Calculated properties

Compound	Symmetry	Case	Functional	Density of states within about 0.4 eV of the Fermi energy [states/eV per atom]
ZnAg₂La	R-3m, no. 166	neutral missing Zn atom (V_Zn), periodic cell with 32 atoms	vdW-DF-cx	0.661